TaCo3S4 (tantalum cobalt sulfide) in P-43m; MACE-MPA-0 (machine-learned potential) (remark: not the ground state); mean atomic volume 17.7 Å3/atom